First-principles data

formula  symmetry  system  functional  remark  result
AlN  -  antisite aluminum on the nitrogen sublattice (AlN), charge 0, spin 1, about C3v symmetry, nucleus: Al with 3 N at 1.90 Å and 1 Al at 2.29 Å, 2.29 Å from the atom with the most spin  r²SCAN on HSE06 geometries  -  quadrupole coupling eQVzz/h of ²⁷Al -0.72 MHz; net spin on the atom (in its Voronoi cell) -0.013 electrons
an As dangling bond (backed by one Al, one Ga and one In) near the interface of Al2O3 on As-terminated In0.5Ga0.5As(001)  -  0.8 Å into the In0.5Ga0.5As from interface 2, the lower As-terminated (001) face of In0.5Ga0.5As against Al2O3  HSE06  one site in one model; a metastable level; the carrier is trapped on other atoms nearby; this method failed its lab check on Si and SiC  vertical level above valence band of In0.5Ga0.5As (charge 0 to -1) 0.94 eV; relaxation energy after the vertical transition (charge 0 to -1) 0.66 eV; mass-weighted displacement ΔQ between the charge states (0/-1) 11.6 amu^½ Å
Ta/Cu(110) (single adatom)  -  -  transition-state theory on RPBE with r²SCAN+rVV10's prefactor  the same calculation in r2SCAN+rVV10 missed its lab check on barriers; the adatom is metastable, as it's lower once it enters or rearranges the surface; the prefactor is assumed, and may be tenfold off; only a scale, as the barrier is under 3 kT  rate per path of hopping in the easiest direction (25 °C) 5.6e+11 s⁻¹; rate per path of hopping in the easiest direction (100 °C) 8.1e+11 s⁻¹; rate per path of hopping in the easiest direction (250 °C) 1.2e+12 s⁻¹; rate per path of hopping in the easiest direction (400 °C) 1.5e+12 s⁻¹
amorphous 1:1:4 indium-gallium-zinc oxide  -  O atom (bonded to 1 Ga and 3 Zn; 2.67 Å from the defect) at interstitial H (charge -1; as H on metal; nearest metals Zn at 1.7 Å, Zn at 1.8 Å, Zn at 2.2 Å, Zn at 2.7 Å and Zn at 2.9 Å)  r2SCAN  such values missed their lab check; a learned potential made the glass; usually not the lowest form at this charge  quadrupole coupling C_Q of ¹⁷O -1.46 MHz; field-gradient asymmetry η 0.88
NiSi  Pnma  oxygen atoms inserted at random interstitial positions, N_defects/N_sites = 3.1/100  LDA on PBEsol geometries  a cell changed shape, which a film might not allow  density of states at the Fermi level 0.28 states/(eV atom)
GaAs  F-43m  missing arsenic atom in the arsenic-terminated core of the 90° Shockley partial, Burgers vector 1/6⟨112⟩, line along ⟨110⟩, glide plane (111), core structure: glide set, with the double-period reconstruction, one defect per 16.0 Å of line  r2SCAN  a neighbour fills the vacancy at the core or in the bulk  distance of its best site from the core's centre (charge -1) 0.5 Å
amorphous HfO2 capacitor with TiN(001) electrodes and 5.2 excess O atoms per nm²  -  O atom (bonded to 1 Ti at 1.73 Å and 1 Hf at 2.22 Å with an angle of 134°; 2.1 Å into the amorphous HfO2 from the electrode's outer plane) in a stack  PBEsol ΔSCF on r²SCAN geometries  atoms' shifts narrowly missed their lab check; one small model of the interface; the stack has a lower, rebuilt form; the shift's zero is unsure by a few tenths of an eV  core-level O 1s binding-energy shift (relative to the mean line 3 to 5.5 Å from the metal in the amorphous HfO2) -0.62 eV; initial-state part of the O 1s shift (relative to the mean line 3 to 5.5 Å from the metal in the amorphous HfO2) 0.20 eV; final-state (screening) part of the O 1s shift (relative to the mean line 3 to 5.5 Å from the metal in the amorphous HfO2) -0.82 eV
gas-phase dissociative electron attachment e⁻ + GeMe3(SMe) → GeMe2(SMe)⁻ + CH3  -  -  PBE0-D3(BJ)//ωB97X-D3(BJ)  not checked against measurements  thermochemical threshold energy at 0 K 1.63 eV
O vacancy with 2 added H atoms near the amorphous Al2O3/amorphous In3GaZn2O8 interface  -  z = 5.2 Å into amorphous Al2O3, with z = 0 at interface 1  r2SCAN  one site in one model; a metastable level in HSE06; the same calculation in HSE06 missed its lab check  transition level above valence band of amorphous In3GaZn2O8 (+1/0) 0.67 eV
the gas-phase dissociative ionization e⁻ + IrH(PF3) → Ir(PF3) + H⁺ + 2 e⁻  -  -  ωB97M-V//ωB97X-D3(BJ)  not checked against measurements; includes a large, rough spin-orbit shift  thermochemical threshold energy at 0 K 16.10 eV
AbA CaC BcB CbC stacked MoS2 multilayer (layer number N = 4)  -  stacking order: bottom → top, anions: uppercase  rev-vdW-DF2  not checked against measurements  valence band maximum relative to the vacuum above -5.501 eV; conduction band minimum relative to the vacuum above -4.540 eV
monoclinic ZrO2  P2_1/c  lead-on-zirconium substitution (PbZr), lowest-energy configuration for each charge state  HSE06  not checked against measurements  transition level above valence band (0/-2) 3.11 eV; pressure coefficient of the transition level's height above the valence band (0/-2) 36 meV/GPa; pressure coefficient of the transition level's depth below the conduction band (0/-2) -40 meV/GPa